DFT results

a-HfO2 with a surface OH coverage of 6.7 per nm², reaction C4H10O3P* + H* → C4H10 + HO3P* at a full inhibitor layer of butylphosphonic acid (bound by BuPO3H2 + OH* → PC4H10O3* + H2O; 3.3 per nm²), 1.19 nm² periodic slab model by transition-state theory on optB88-vdW//r2SCAN+rVV10 (remark: r2SCAN+rVV10 missed its lab check on layers' densities and losses; one patch of a glass that a learned potential made; other bonds change too; with estimated vibrations) → log10 of the rate constant of the forward reaction in s⁻¹ (250 °C) -17.6
amorphous MoO3 with an OH density of 4.1 nm⁻², as a model of native Mo oxide, reaction C2H5O* → C2H4 + OH* at a full inhibitor layer of ethanol (bound by EtOH + OH* → C2H5O* + H2O; 3.4 per nm²), 1.46 nm² periodic slab model by transition-state theory on rev-vdW-DF2//r2SCAN+rVV10 (remark: r2SCAN+rVV10 missed its lab check on layers' densities and losses; from a constrained structure, not a true saddle; one patch of a glass that a learned potential made; with estimated vibrations) → log10 of the rate constant of the forward reaction in s⁻¹ (250 °C) 0.2
amorphous Si3N4 with 4.3 NH2 and 4.3 NH per nm², reaction C2H5S2* + H* → ethanedithiol at a full inhibitor layer of 1,2-ethanedithiol (bound by ethanedithiol + NH2* → C2H5S2* + NH3; 3.4 per nm²), 1.16 nm² cell by transition-state theory on ωB97M-V//r2SCAN+rVV10 (remark: r2SCAN+rVV10 missed its lab check on layers' densities and losses; a lower path may exist; its edge-sharing tetrahedra may be unusually reactive; one patch of a glass that a learned potential made; the products lie above the transition state; the reference surface relaxed to a lower form; the slab has a lower form; with estimated vibrations) → log10 of the rate constant of the forward reaction in s⁻¹ (250 °C) -11.2
a-SiO2 with a surface OH coverage of 4.1 per nm², reaction C4H10O3P* + H* → C4H10 + HO3P* at a full inhibitor layer of butylphosphonic acid (bound by BuPO3H2 + OH* → PC4H10O3* + H2O; 3.4 per nm²), 1.45 nm² periodic slab model by transition-state theory on ωB97M-V//r2SCAN+rVV10 (remark: r2SCAN+rVV10 missed its lab check on layers' densities and losses; one patch of a glass that a learned potential made; the slab has a lower form; with estimated vibrations) → log10 of the rate constant of the forward reaction in s⁻¹ (250 °C) -20.2
bare Cu(111), reaction C4H10O3P* → C4H9* + HO3P* at a full inhibitor layer of butylphosphonic acid (bound by BuPO3H2 → PC4H10O3* + ½ H2; 5.4 per nm²), 1.48 nm² cell by transition-state theory on optB88-vdW//r2SCAN+rVV10 (remark: r2SCAN+rVV10 missed its lab check on layers' densities and losses; a higher saddle may lie on the way; a surface atom is also pulled from its site; other bonds change too; with estimated vibrations) → log10 of the rate constant of the forward reaction in s⁻¹ (250 °C) -11.5
bare C54-phase TiSi2(001), reaction C4H10O3P* → C4H9* + HO3P* at a full inhibitor layer of butylphosphonic acid (bound by BuPO3H2 → PC4H10O3* + H*; 3.8 per nm²), 1.57 nm² periodic slab model by transition-state theory on rev-vdW-DF2//r2SCAN+rVV10 (remark: r2SCAN+rVV10 missed its lab check on layers' densities and losses; the slab has a lower form; with estimated vibrations) → log10 of the rate constant of the forward reaction in s⁻¹ (250 °C) -13.4
TiN(111) capped by 1 ML O in the next-layer N positions, with one in three O bearing H, reaction C5H13O3Si* + H* → C5H14O3Si at a full inhibitor layer of trimethoxy(propyl)silane (bound by Si(nPr)(OMe)3 + H* → SiC5H13O2* + CH4O; 1.8 per nm²), 1.62 nm² periodic slab model by transition-state theory on optB88-vdW//r2SCAN+rVV10 (remark: r2SCAN+rVV10 missed its lab check on layers' densities and losses; with estimated vibrations) → log10 of the rate constant of the forward reaction in s⁻¹ (250 °C) -2.8
a-Al2O3 with a surface OH coverage of 7.2 per nm², reaction C4H11Si* + H* → C4H10 + H2Si* at a full inhibitor layer of butylsilane (bound by SiH3(nBu) + H* → SiC4H11* + H2; 2.7 per nm²), 1.11 nm² periodic slab model by transition-state theory on ωB97M-V//r2SCAN+rVV10 (remark: r2SCAN+rVV10 missed its lab check on layers' densities and losses; one patch of a glass that a learned potential made; the slab has a lower form; with estimated vibrations) → log10 of the rate constant of the forward reaction in s⁻¹ (250 °C) -4.7